crystal	functional	remark	reaction energy E_rxn, non-interacting separate adsorbates [eV]
adsorbed CH3O → adsorbed HCHO + adsorbed H on θ-CuAl2(101) with Al/Cu termination	RPBE//rev-vdW-DF2	not checked against measurements	0.81